When the reaction Mo((CH3)3CN)2(N(CH3)2)2(g) + 2 BH3(g) → Mo(s) + 2 BH2N(CH3)2(g) + 3 C2H4(g) + 2 HCN(g) + 3 H2(g) is calculated with optB88-vdW//rev-vdW-DF2 (remark: this method missed its lab check, putting depositions too far uphill), the reaction energy from total electronic energies is 3.42 eV, the reaction Gibbs energy at 200 °C with all gaseous species at partial pressures of 1 bar is -2.13 eV, the reaction Gibbs energy at 300 °C with all gaseous species at partial pressures of 1 bar is -3.13 eV and the reaction Gibbs energy at 400 °C with all gaseous species at partial pressures of 1 bar is -4.13 eV.
When Sc-substituted Pbca ZrO2 (6.25% of cation sites) carrying both compensating (1.56%) and uncompensated (1.56%) vacancies on the O sublattice (zero external stress, random alloy modelled by one Zr30Sc2O62 SQS) is calculated with HSE06 on r2SCAN+rVV10 geometries (remark: not checked against measurements), the calculated band-gap energy (counting any defect levels) is 2.15 eV.
When the aqueous cleavage of the Si-N bond of SiH-NH at a corner of the cage Si4(NH)6, whose other corners bear H (a cluster model of silicon nitride) by HF2⁻ (3 further explicit waters, etchant at 1 mol/L, associative path) is calculated with ωB97M-V/SMD//B3LYP-D4 (remark: this method missed its lab check), the electronic complexation energy (reactant complex minus separated reactants) is -40.9 kJ mol⁻¹, the electronic energy of the first transition state (Si-F bond formation) relative to the separated reactants is -36.0 kJ mol⁻¹, the E_el(adduct intermediate) − E_el(separated reactants) is -101.2 kJ mol⁻¹, the electronic energy of the second saddle point (Si-N breaking) relative to the separated-reactant asymptote is -102.3 kJ mol⁻¹ and the product complex (PC) electronic energy relative to infinitely separated reactants is -146.5 kJ mol⁻¹.
When an unsupported nanowire of diameter 1.2 nm with its axis along [10-10], made of MoP (P-6m2) (44 atoms/cell, cell formula Mo22P22) is calculated with PBEsol on rescaled r2SCAN geometries (remark: not checked against measurements), the per-atom excess energy E_exc vs. bulk (0 K) is 0.809 eV/atom and the surface excess energy based on nominal area at 0 K is 2.74 J/m².
We ran r2SCAN+rVV10 on Gd,Ga-codoped m-Hf0.5Zr0.5O2 (P21/c), 6.25% Gd and 6.25% Ga per cation site, compensating V_O on 3.12% of O sites (zero external stress, random alloy modelled by one Hf14Zr14Gd2Ga2O62 SQS) and found that its mean static dielectric constant at fixed strain is 19.5, its smallest principal value of ε_r^S (static) is 16.3, its intermediate principal value of the clamped static dielectric tensor is 20.8 and its largest principal static dielectric constant at fixed strain is 21.5.
When the removal of one surface atom as SiF2(g) on Si(111), with one Cl on each top Si atom, after replacing 7.8 Cl per nm² by F (1.15 nm² cell) is calculated with r2SCAN+rVV10 (remark: not checked against measurements; an upper bound), the removal energy at the easiest site found, with any ligands taken from the surface is 5.18 eV.
We ran ωB97M-V//ωB97X-D3(BJ) on the gas-phase DEA pathway of Ir(CO)(N2) with Ir(CO)⁻ as the ionic fragment and N2 as the neutral fragment (remark: not checked against measurements; unsure, as CCSD(T) disagrees; includes a large, rough spin-orbit shift) and found that its 0 K thermochemical threshold energy is 0.18 eV.
When aqueous-phase acidic hydrolysis of the silicon–nitrogen bond by H3O⁺ in silicon nitride modeled as the Si(NH2)3-N(SiH3)2 cluster (with 3 extra explicit water molecules and 1 M etchant, via an associative route) is calculated with DLPNO-CCSD(T)/CBS//B3LYP-D4 plus ωB97M-V/SMD solvation (remark: this method missed its lab check), the free energy of the pre-reaction complex with respect to the isolated reactants at 25 °C is -18.2 kJ mol⁻¹, the activation free energy from the separated reactants to the first transition state (Si–O bond formation) at 25 °C is 0.5 kJ mol⁻¹, the Gibbs energy change from the separated reactants to the first intermediate (adduct) at 25 °C is -16.8 kJ mol⁻¹, the Gibbs energy ΔG at 25 °C of transition state 2 (3 hydrogen transfers) referenced to infinitely separated reactants is 14.3 kJ mol⁻¹, the ΔG of the second intermediate vs. separated reactants (adduct, 25 °C) is -75.1 kJ mol⁻¹ and the free energy of TS3 with respect to the isolated reactants at 25 °C for Si–O bond formation with 2 hydrogen transfers is 1.3 kJ mol⁻¹.
When a Ga dangling bond (backed by two As and one O) near the interface of Al2O3 on cation-terminated In0.5Ga0.5As(001) (0.4 Å into the In0.5Ga0.5As from interface 1, the upper cation-terminated (001) face of In0.5Ga0.5As against Al2O3, Fermi level at the VBM of In0.5Ga0.5As, against H2 molecules) is calculated with r2SCAN meta-GGA (remark: one site in one model; not checked against measurements), the formation energy relative to the H-passivated site (q = +1) is 0.21 eV, the formation energy relative to the H-passivated site (q = 0) is 0.77 eV and the formation energy relative to the H-passivated site (q = -1) is 1.50 eV.
We ran r2SCAN+rVV10 on Y-doped polar orthorhombic ZrO2 (Pca2₁) with Y on 6.25% of cation sites and charge-compensating vacancies on 1.56% of O sites ((001) layer biaxially strained by 0%, one Zr30Y2O63 quasirandom cell, no configurational averaging) (remark: not checked against measurements) and found that its mean static dielectric constant at fixed strain is 25.2, its out-of-plane static dielectric constant at fixed strain is 28.2, its one third of the trace of the optical dielectric tensor is 4.97, its static dielectric constant along the long a axis at fixed strain is 21.2, its low-frequency dielectric constant along [010], clamped cell is 26.3 and its ε_c at fixed strain (static, polar axis) is 28.2.
When substitutional N on the O site in amorphous In-Zn-O (In:Zn = 1:1) (at an O site with original bond lengths of 1.92, 1.96 and 2.04 Å (Zn–O) and 2.21 Å (In–O)) is calculated with DD-PBE0 (remark: a learned potential made the glass; not checked against measurements, and a related check on crystals missed; one site in one model; includes a lasting rearrangement of the glass), the trap depth E_c − E_t (-1/+1) is 0.40 eV and the trap level E_t − E_v (-1/+1) is 2.20 eV.
We ran LC-ωPBE-D3(BJ)/SMD//B3LYP-D4 with no outer waters on the aqueous conversion of [Bi(C3H4N2)(OH)(H2O)4]²⁺ (pentagonal pyramidal, singlet, ligand bound by 1 ring N, protonated at ring N) to [Bi(C3H4N2)(OH)(H2O)3]²⁺ (square pyramidal, singlet, ligand bound by 1 ring N, protonated at ring N) (balanced by liquid water; ligand, in any protonation state: pyrazole) (remark: not checked against measurements) and found that its Gibbs energy change under standard-state conditions at 25 °C is -3.7 kJ mol⁻¹.